First-principles data

| compound | space group | system | method | remark | result |
|---|---|---|---|---|---|
| Nb2Pt2GeSi | Pmc21 | - | GGA-PBEsol | - | volume 15 Å³/atom |
| TiAu2 | I4/mmm | - | GGA-PBEsol | - | magnetic moment 0.1 μB/atom |
| C2H8ZnN2O4Te2 | #14 | at a pressure of 8 GPa | r²SCAN | doubtful | hole mass (harmonic mean over directions) 0.819 m_e |
| Zr2IrCo3 | #166 | - | r²SCAN | - | lattice constant a 4.887 Å; lattice constant c 12.39 Å; density 10.72 g/cm³; mean distance to the nearest neighbour 2.596 Å |
| Y2ScGaN4 | Cmmm | on the lattice of Y2ScInN4 | PBE0 | - | calculated smallest direct gap 2.346 eV |
| C3H9ClSn | #11 | - | r2SCAN+rVV10+SOC | - | formation energy -0.3 eV/atom |
| Hf4Mo | #12 | - | HSEsol | - | volume 20 Å³/atom |
| ordered Hf0.5Ti0.5SSe | #164 | +0.5% isotropic strain within the (0001) plane | HSE06+D3(BJ) | doubtful | calculated smallest direct gap 0.385 eV |
| AgZnIn2 | #166 | - | TM | doubtful | mean Fermi velocity 9.350 10⁵ m/s |
| ScVO3 | #62 | +0.5% uniaxial deformation along [010] | GGA-PBEsol | - | volume 10 Å³/atom |
| Pb3SnS2Se2 | #25 | +1.5% uniaxial deformation along [100] | HSE | - | volume 28 Å³/atom |
| HfNbSe2Te2 | #12 | +1% biaxial (100) strain at constant perpendicular cell length | HSE | - | calculated band gap 0.0 eV |
| Sr2Ta2O7 | C2/m | - | MS2 | doubtful | hole mass (harmonic mean over directions) 1.718 m_e |
| Mo2PtCo5 | #38 | - | r²SCAN | - | density 11.62 g/cm³; mean distance to the nearest neighbour 2.505 Å; lattice constant a 4.197 Å; lattice constant b 5.239 Å; lattice constant c 8.863 Å; mean distance from the Pt site to its 12 nearest neighbours 2.600 Å |
| Li3NbO4 | #13 | - | HSE | - | lattice constant a 5.107 Å; lattice constant b 6.010 Å; lattice constant c 5.095 Å; density 3.984 g/cm³; mean distance to the nearest neighbour 1.980 Å; β of the conventional cell 108.7 ° |
| Nb4CrMoB4 | P4/m | - | HSE | doubtful: it includes the strain energy of another functional's geometry | formation energy -0.7 eV/atom |
| La2Ru2GaSi | #99 | - | GGA-PBEsol | - | calculated band gap 0.0 eV |
| layered LiCrO2 | R-3m | +1.6% uniaxial strain along [0001], other dimensions held | GGA-PBEsol | not the ground state | electron effective mass 1.18 m_e |
| TiWNiAl5 | #3 | +3% uniaxial deformation along [010] | r²SCAN | - | density of states within about 0.2 eV of the Fermi level 0.595 states/eV per atom; energy relative to the unstrained cell 11.10 meV/atom; uniaxial stress, positive in tension 7.878 GPa |
| La2Cr2CSi2 | I4/mmm | at 6 GPa | r2SCAN+rVV10 | - | volume 17 Å³/atom |
| Al2B4SbAs5 | #8 | - | SevenNet-l3i5 (machine-learned potential) | - | formation energy 0.0 eV/atom |
| Hg2Zn5S7 | #160 | - | r2SCAN+rVV10 | - | volume 21 Å³/atom |
| Mg2Cd4Se2S3Te | #8 | - | GLLB-SC | - | calculated smallest direct gap 1.929 eV |
| HgSnSe | #129 | - | PET-OMat-S (machine-learned potential) | doubtful: it relaxed to a cell whose proportions differ from the given one's by over 8%; without LO-TO splitting | highest zone-center phonon 158 cm-1 |
| ordered Sr0.5Ca1.5Si0.5Ge0.5 | #26 | - | HSE | - | calculated band gap 0.8 eV |
| C8H28F6N2O4V2 | #2 | - | DFT-LDA | - | calculated band gap 1.1 eV |
| C2I4O2Pt2 | #15 | -1.5% isotropic strain within the (001) plane | r²SCAN | doubtful | hole mass (harmonic mean over directions) 2.151 m_e |
| PbCdSe2 | #12 | - | DFT-LDA | doubtful: it includes the strain energy of another functional's geometry | formation energy -0.5 eV/atom |
| SnTe3 | #129 | - | PET-OMat-S (machine-learned potential) | - | shear modulus (Hill average) 11.92 GPa; Young's modulus (Hill average) 32.78 GPa; elastic constant C11 64.71 GPa; elastic constant C12 46.03 GPa; elastic constant C13 25.58 GPa; elastic constant C33 70.28 GPa |
| chalcopyrite CuGaS2 | - | -3% [110] uniaxial strain, lateral dimensions fixed | HSE | doubtful: two programs disagree under PBEsol | energy relative to the unstrained cell 7.844 meV/atom |
| C5H5I3GaN | #14 | - | HSE06+D3(BJ) | - | formation energy -0.3 eV/atom |
| ordered MgS0.125Se0.875 | #156 | - | evGW0@r2SCAN | - | calculated band gap 4.5 eV |